{"compound": "polar orthorhombic HfO₂ (space group 29) with cation-site Sr at 3.12% and compensating O vacancies on 1.56% of the O sublattice", "system": "epitaxially strained to the (111) plane of the polar phase at -2% biaxial strain, in its own lowest-energy orientation, single Hf₃₁SrO₆₃ SQS", "method": "DFT-r2SCAN", "remark": "not checked against measurements", "ΔE relative to the polar Pca2_1 film [meV per formula unit]": 0.0}
{"compound": "pristine Si(001)(2×1)", "system": "band of the Si-Si stretch of Si bonded to three Cl and Si (mixed with the symmetric Si-Cl stretch of Cl bonded to Si; one mode per cell) at the reacting site after the step SiHCl3(g) → SiCl3* + H* (at the two atoms of one dimer (bare Si and bare Si)), simulation cell of 2.4 nm²", "method": "r2SCAN+rVV10", "remark": "the product may have lower forms", "mean internuclear distance r of the bonds taking part in the stretch [angstrom]": 2.335, "Cartesian force constant of the bonded pair projected onto the bond axis [eV/Å²]": 9.4, "band composition (share of the assigned motion) [%]": 42}
{"compound": "tantalum disilicide", "space_group": "P6₂22, #180", "system": "Si self-interstitial", "method": "DFT-PBEsol", "remark": "the same calculation in r2SCAN missed its lab check on diffusion in compounds", "basal-plane migration energy [eV]": 0.45, "E_a for diffusion in the a–b plane, formation energy included, stoichiometric material at 300 °C [eV]": 4.68, "basal-plane migration barrier relative to the lowest metastable state on the path [eV]": 0.15, "activation energy for migration along [001] [eV]": 0.45, "E_a of diffusion along [001], formation energy included, stoichiometric material at 300 °C [eV]": 4.68, "migration energy along c, referenced to the lowest-energy metastable state on the migration path [eV]": 0.15}
{"compound": "gas-phase reaction Ir(EtCp)(CO)2 → Ir(EtCp)(CO) + CO", "method": "a collision-limit estimate on PBE0-D3(BJ) with Lindemann falloff", "remark": "not checked against measurements; a ground state's spin is unsure; the products need a change of spin", "log10 of the upper-bound first-order rate constant (s⁻¹) at 300 °C under 100 Pa of N₂": -8.2}
{"compound": "1,3-dimethylimidazol-2-ylidene adsorbed on bare α-MoO3(010)", "system": "associative (non-dissociative) adsorption at 0.77 nm⁻²", "method": "r2SCAN+rVV10", "net charge of the adsorbed species by Bader partitioning [e]": 1.47, "shift in the local vacuum level above the surface upon adsorption [eV]": -1.92, "absolute Hirshfeld spin moment of the adsorbate [Bohr magnetons]": 0.01}
{"compound": "bare NiSi(010), in the setting Pnma, whose b is the shortest axis", "system": "HfCl4 adsorbed on a full inhibitor layer of aniline (bound by aniline → C6H6N* + H*; 2.7 per nm²), less one molecule per cell,, 1.13 nm² cell, gas at 10 Pa", "method": "transition-state theory on optB88-vdW//r2SCAN+rVV10", "remark": "not checked against measurements; the slab has a lower form; with estimated vibrations", "lg θ_eq for molecular adsorption at 250 °C, with no reactions considered": -1.4}
{"compound": "gaseous Al(OH)3", "system": "name: trihydroxoaluminium", "method": "ωB97X-D3(BJ)", "zero-point energy correction [eV]": 1.130, "lowest harmonic frequency [cm⁻¹]": 224, "highest vibrational frequency in the harmonic approximation [cm⁻¹]": 3966}
{"compound": "gaseous SnH(OMe)3", "system": "name: hydridotrimethoxotin", "method": "binary-encounter-Bethe (BEB) theory on Hartree-Fock orbitals with an ωB97M-V threshold", "remark": "not checked against measurements", "electron-impact TICS at 12 eV [Å²]": 0.201, "electron-impact TICS at 15 eV [Å²]": 1.36, "electron-impact TICS at 20 eV [Å²]": 4.43, "electron-impact TICS at 30 eV [Å²]": 9.75, "electron-impact TICS at 50 eV [Å²]": 14.6, "electron-impact TICS at 70 eV [Å²]": 16.0}
{"compound": "near-interface Si dangling bond (back bonds: 2 Si, 1 O) in a HfO₂/SiO₂/Si(001) stack", "system": "0.5 Å into the Si from interface 4, the lower (001) face of Si against SiO2, total charge 0, reaction: Si-F → bare Si + F in a nearby bond", "method": "RPBE", "remark": "one path at one site in one model; the bonds that change differ from those named; not checked against measurements", "forward barrier height [eV]": 2.54, "backward barrier [eV]": 0.48, "energy difference between final and initial states, E_f − E_i [eV]": 2.06}
{"compound": "amorphous In-Ga-Zn oxide (In:Ga:Zn = 1:3:6)", "system": "hydroxyl's O at interstitial H (charge +1)", "method": "LAK on r2SCAN geometries", "remark": "such values missed their lab check; a learned potential made the glass; some sites aren't minima in HSE06; some sites include a lasting rearrangement of the glass", "size of the quadrupole coupling C_Q of ¹⁷O (mean over the 3 sites where it's bonded to 3 Zn) [MHz]": 4.15}
{"compound": "NbC", "space_group": "Fm-3m", "system": "H trapped at a vacancy of C, H next to 6 Nb", "method": "DFT-r2SCAN", "remark": "not checked against measurements", "vacancy trapping energy of interstitial hydrogen neglecting zero-point energy (positive when trapping is favorable) [eV]": 1.96, "E_b of interstitial H to the vacancy (with ZPE, E_b > 0 for attraction) [eV]": 2.13}
{"compound": "the gas-phase dissociative electron attachment e⁻ + Pb(OH)2 → Pb(OH)⁻ + OH", "method": "B2GP-PLYP-D3(BJ)//ωB97X-D3(BJ)", "remark": "not checked against measurements", "thermochemical onset at 0 K [eV]": 2.68}
{"compound": "pristine ruthenium (0001) substrate", "system": "C atom (bonded to 3 H and C) of intact adsorbed EtCOOH, at a coverage of 0.99/nm²", "method": "RPBE ΔSCF on r2SCAN+rVV10 geometries", "remark": "not checked against measurements; the hole is probably overscreened in this small cell", "C 1s core-electron binding energy shift (ΔCEBE) from C bonded to 3 H and C in an isolated EtCOOH molecule, with the adsorbate-free slab's work function added [eV]": -0.48}
{"compound": "amorphous In-Zn oxide (In:Zn = 1:2)", "system": "In atom (bonded to 5 O at 2.09 to 2.24 Å), defect-free, quenched sample 1", "method": "LAK on r2SCAN geometries", "remark": "such values missed their lab check, which had only other elements; a learned potential made the glass", "quadrupole coupling constant C_Q of ¹¹⁵In [MHz]": 217}
{"compound": "CF₂C(O)CC(CF₃)O adsorbed on Al-terminated theta-CuAl₂(001)", "method": "RPBE//rev-vdW-DF2", "remark": "the same calculation in rev-vdW-DF2 missed its lab check", "E_f (vs. H₂O(g), CH₄(g), HF(g), H₂(g)) [eV]": 10.30}
{"compound": "amorphous Si₃N₄ surface with 4.3 NH₂ nm⁻² and 4.3 NH nm⁻²", "system": "reaction AlH3(NMe3) → AlH3* + NMe3 (AlH3(NMe3) = trihydrido(trimethylamine)aluminium), supercell area of 1.16 nm²", "method": "r2SCAN+rVV10", "remark": "not checked against measurements; its edge-sharing tetrahedra may be unusually reactive; one patch of a glass that a learned potential made; the slab has a lower form", "energy of the adsorbed products relative to the separated reactants [eV]": -0.88, "reaction energy to the fully separated products, referenced to the separated reactants [eV]": -0.30, "E_des of the gaseous product [eV]": 0.58}
{"compound": "organosilicate glass (SiCOH) with CH3/Si = 1/3 (Si₃₀C₁₀O₅₅H₃₀ model)", "system": "reaction Si-O + H2 → Si-H + H-O of one molecule with one Si-O bond, at one 1.63 Å bond picked for a low product, with the attacked Si bonded to 3 O and 1 C, and the leaving O to 2 Si at an angle of 145° to the bond, in the product", "method": "r2SCAN+rVV10", "remark": "the glass is a bond-switching model", "Si–O distance (attacked atom to leaving atom) [angstrom]": 4.19, "interatomic distance from the attacked Si center to the attacking H of the reacting molecule [angstrom]": 1.48, "distance between the attacking H of the molecule and the transferred H [angstrom]": 3.61, "d(O_leaving–H_transferred) [angstrom]": 0.97}
{"compound": "clean α-Al₂O₃(0001)", "system": "surface Al atom (bonded to 3 O, and to Cl of the adsorbate; 0.2 Å above the adsorbate-free surface's top heavy atom) beside intact adsorbed SiCl4, at a coverage of 0.73/nm²", "method": "HSE06 ΔSCF on r2SCAN+rVV10 geometries", "remark": "its lab check passed, but had no case like this; its calibration, in a metal, may not carry over; at best metastable, as a reacted form is lower", "binding energy E_b of the aluminum 2p3/2 level with respect to the vacuum level of the surface without adsorbates (calibrated to one measured line) [eV]": 78.76}
{"compound": "cubic Y2O3", "space_group": "Ia-3", "system": "Ga on Y's site, on the 8a site with 6 O neighbours at a mean 2.28 Å, with the pure elements as reservoirs", "method": "r2SCAN with HSE06 band edges", "remark": "not checked against measurements", "midgap formation energy [eV]": 5.71, "defect charge state q (E_F at midgap) [e]": 0.00}
{"compound": "hydrogenated amorphous silicon carbide (SiC:H) with 42% H (modelled as Si40C44H60)", "system": "one H2O molecule, at one cell's bottleneck, in a ring of 9 Si and 9 C atoms, centred 1.53 Å from the nearest atom of the undisturbed glass, closest contact H to H 1.79 Å", "method": "transition-state theory on r2SCAN+rVV10", "remark": "not checked against measurements; the glass is a bond-switching model; uncertain by an order of magnitude or more; a real film may be far more permeable", "log10 permeability coefficient (mol m⁻¹ s⁻¹ Pa⁻¹) for that cell at 200 °C, dilute gas": -26.7, "log10 permeability coefficient (mol m⁻¹ s⁻¹ Pa⁻¹) for that cell at 400 °C, dilute gas": -23.4}
{"compound": "reactant adduct in the vapor-phase ligand-exchange step Ga(CH₃)₃ + AlH(CH₃)₂ → GaH(CH₃)₂ + Al(CH₃)₃", "system": "calculated as a singlet", "method": "ωB97M-V//ωB97X-D3(BJ)", "remark": "not checked against measurements", "enthalpy at 298 K with respect to the infinitely separated reactants [kJ mol⁻¹]": -60.0}
{"compound": "pristine iridium (111) substrate", "system": "C atom (in CH3; bonded to 3 H, and to 2 Ir of the surface; one of 2 alike) of reacted SiMe3(NHSiMe3) (split into C4H13NSi2 (on Ir) and 2 × CH3 (on Ir)), at a coverage of 0.98/nm²", "method": "r2SCAN on r2SCAN+rVV10 geometries", "remark": "other products may be lower", "Bader atomic charge q(C) in the electronic ground state [e]": -0.27, "net Bader charge of the core-ionized carbon atom, core-hole charge included [e]": -1.03, "number of electrons gained by the adsorbate on core-hole formation from Bader analysis, which overestimates the charge transfer": 0.87}
{"compound": "gaseous GeH(OH)⁺", "system": "doublet, cation of: hydrido(hydroxo)germanium", "method": "ωB97X-D3(BJ)", "zero-point energy correction [eV]": 0.522}
{"compound": "monoclinic HfO₂(001) film on an amorphous SiO₂ substrate", "system": "model's 39 Si atoms bonded to four O in the amorphous SiO2 in a stack", "method": "PBEsol on HSE06 geometries", "remark": "atoms' shifts narrowly missed their lab check; one small model of the interface; the frozen core made Si's shifts 12% too large in test molecules", "average initial-state silicon 2p core-level binding energy shift with respect to the mean line position within the amorphous SiO₂ [eV]": -0.05, "minimum Si 2p binding energy shift without final-state screening, measured from the average line inside the amorphous SiO₂ [eV]": -0.61, "maximum initial-state Si 2p core-level shift relative to the mean line inside the amorphous SiO₂ [eV]": 0.49}